Calculated properties

| compound | space group | functional | remark | net magnetic moment [μB/atom] |
|---|---|---|---|---|
| orthorhombic disodium disilicate | Ccc2, #37 | r²SCAN | - | 0.00 |
| hexagonal OsMnAs | P$\bar{6}$2m, #189 | PBE | - | 0.00 |
| hexagonal Ir$_2$Co$_2$Fe | P6$_3$/mmc, #194 | r²SCAN | - | 0.23 |
| orthorhombic uranyl dichloride | Pnma, #62 | r2SCAN+rVV10 | - | 0.00 |
| monoclinic CrCsP$_2$S$_7$ | C2, #5 | r²SCAN | - | 0.00 |
| orthorhombic Al$_2$NiMg$_2$Sc | Cmcm, #63 | PBE | - | 0.00 |
| tetragonal CdRh$_2$La$_2$ | P4/mbm, #127 | r²SCAN | - | 0.00 |
| orthorhombic SrCs$_2$F$_4$ | Pbam, #55 | r²SCAN | - | 0.00 |
| tetragonal Al$_3$NiCs$_4$O$_8$ | P$\bar{4}$, #81 | r²SCAN | - | 0.00 |
| U2SbN2 | I4/mmm | r²SCAN | - | 0.60 |
| tetragonal In$_4$CoMgCe | P4/mmm, #123 | r²SCAN | - | 0.14 |
| triclinic Al$_3$La$_2$SiH$_2$ | P1, #1 | r²SCAN | - | 0.00 |
| tetragonal lithium zinc thiophosphate | P$\bar{4}$2$_1$m, #113 | r2SCAN+rVV10 | - | 0.00 |
| tetragonal GaHf$_2$ | I4/mcm, #140 | PBE | - | 0.00 |
| orthorhombic Al$_4$NiEu | Pmma, #51 | r²SCAN | - | 1.19 |
| cubic LuLiRb$_2$Cl$_6$ | Fm$\bar{3}$m, #225 | PBE | - | 0.00 |
| cubic Be$_4$Ni$_3$Co | Im$\bar{3}$m, #229 | PBE | - | 0.00 |
| hexagonal VCsI$_3$ | P6$_3$/mmc, #194 | r2SCAN+rVV10 | - | 0.00 |
| MnFeAu2 | Fm-3m | r2SCAN+rVV10 | - | 0.00 |
| tetragonal cesium lanthanum double tungstate | P4/nnc, #126 | HSE06 | - | 0.00 |
| cubic SnPd$_2$Pa | Fm$\bar{3}$m, #225 | r²SCAN | - | 0.18 |
| CdZnCl4 | I-4 | r2SCAN+rVV10 | - | 0.00 |
| tetragonal magnesium chloride fluoride | P4/nmm, #129 | r²SCAN | - | 0.00 |
| triclinic Np$_2$BrCl$_7$ | P1, #1 | r2SCAN+rVV10 | - | 0.60 |
| MnFe5N2 | C2 | r²SCAN | - | 1.22 |
| cubic Cd$_3$Au$_4$Tb | Im$\bar{3}$m, #229 | r²SCAN | 4f moments left out | 0.00 |
| CsSrInSe3 | Cmcm | r2SCAN+rVV10 | - | 0.00 |
| orthorhombic Al$_2$YLaO$_6$ | Imm2, #44 | HSE06 | - | 0.00 |
| K3CoF6 | C2/c | r2SCAN+U | the magnetic order is undecided | 0.00 |
| Li2U4O13 | I4/mmm | r2SCAN+U | - | 0.00 |
| trigonal rubidium hexafluoronickelate(IV) | P$\bar{3}$m1, #164 | r²SCAN | - | 0.00 |
| Sr2FeRhO6 | I4/m | r²SCAN | the magnetic order is undecided | 0.68 |